Computed values

[a mean-field microkinetic model on r²SCAN+rVV10//rev-vdW-DF2 (worse than guessing on published processes)] thermal ALD of Rh on Rh(100) from Rh(acac)(cod), then H2, doses: 10 Pa for 2 s then 100 Pa for 10 s, with 5 s purges, acac: acetylacetonate, cod: 1,5-cyclooctadiene (remark: this model missed its lab check; the model has no sink for the precursor's carbon, so any that stays limits growth; no growth of Rh; that may be false, as this functional puts deposition too far uphill): net per-cycle Rh growth at 100 °C = 0.00 atoms/nm², net per-cycle Rh growth at 200 °C = 0.00 atoms/nm²